Simulation summary

* ScSi2 (Cmcm), on the lattice of ScGe2: DFT (r2SCAN) lowest zone-centre optic mode frequency (negative when imaginary) 86.00 1/cm
* Al₂GaInN₄ (#82), +3% (001) biaxial strain, out-of-plane dimension fixed: MS0 elastic strain energy 24.21 meV/atom, average in-plane stress (σxx + σyy)/2 (tensile > 0) 10.68 GPa
* platinum digermanide (#58): hybrid DFT (HSE06) calculated band gap 0.00 eV [expt.: band gap = 0 eV (metallic, no gap)]
* CuAuCdGeS3Te (P1), at 1 GPa: DFT (r2SCAN) (remark: without LO-TO splitting) highest Γ-point phonon frequency 363 1/cm